crystal & case & functional & remark & stable charge with the Fermi level at the VBM of 4H-SiC [e] & stable charge with the Fermi level at the CBM of 4H-SiC [e] \\
\hline
C at an interstitial site near the interface between (1-100)-oriented 4H-SiC and its SiO2 overlayer & 0.9 Å into the 4H-SiC from interface 1, bonded to 3 C at charge +2, bonded to 3 C + 1 Si at charge -4 & r²SCAN & one site in one model; shallow levels aren't counted; includes a wider rearrangement of the stack; the defect moves or rebonds away from this site & 2 & -3 \\
Si dangling bond (backed by three C) with N in place of the Si near the interface of Al2O3 on 4H-SiC(0001) & depth 0.9 Å in the 4H-SiC, Al2O3 on Si-face (0001), interface 1 & HSE & one site in one model; shallow levels aren't counted & 1 & -2 \\